- intergranular diffusion of Ag along the Σ9 (221)[1-10] symmetric tilt boundary in fcc Cu: GGA-PBEsol (remark: the same calculation in r2SCAN missed its lab check) segregation energy from its most stable site in bulk Cu (negative if bound) -0.22 eV